Computed values

| Formula | Symmetry | Theory | Bulk elastic modulus [GPa] |
|---|---|---|---|
| orthorhombic IrGe2 | #58 | DFT (PBEsol) | 154 |
| cubic FrCsAgScCl6 | #216 | PBEsol+SOC | 32 |
| orthorhombic ZrMoN | #31 | PET-OMAD-S (machine-learned potential) | 215 |
| tetragonal SrNiSnGe2 | #107 | MACE-MPA-0 (machine-learned potential) | 69 |
| tetragonal CaLiSb | #139 | HSE06 hybrid DFT | 36 |
| CaSb2SnO6 | R3 | DFT (PBEsol) | 37 |
| hexagonal BaCu2 | #191 | DFT (PBEsol) | 46 |
| CsNa2SbSe2S2 | Fmm2 | DFT (PBEsol) | 15 |